## HfTi7Mo6 (Pm)
HISS results
remark: doubtful: it includes the strain energy of another functional's geometry
E$_{mix}$ (ref. Ti$_4$Mo$_3$ and Hf$_4$Mo$_3$, both R-3m): 5.756 meV atom⁻¹

## intermetallic Hf$_5$Ti$_3$Mo$_6$ (Pm)
HISS results
remark: doubtful: it includes the strain energy of another functional's geometry
E$_{mix}$ (ref. Ti$_4$Mo$_3$ and Hf$_4$Mo$_3$, both R-3m): 12.96 meV atom⁻¹